Computed values

Crystal  Symmetry  Functional  Result
ScTiRh  P4/nmm, No. 129  r2SCAN  magnetization M 0.22 μB per atom
Sr2Pt4Sb3As  P-4m2  r2SCAN  ρ 10.3 g cm⁻³
KClF  I4/mmm  r²SCAN shifted to the HSE06 gap  theoretical absorption onset energy minus bandgap 0.66 eV; direct optical absorption onset E_onset at 10 μm⁻¹ 5.09 eV; direct optical absorption coefficient α at λ = 589 nm 0.00 per μm; ideal solar cell efficiency for a 0.5 μm thick absorber with direct absorption only 0.0 %
Sc5MoN6  C2/m, No. 12  HSE06  hole effective mass along the heaviest direction 2.1 mₑ; hole density-of-states effective mass 2.3 mₑ; valence-band effective DOS at 300 K 8.6e+19 cm⁻³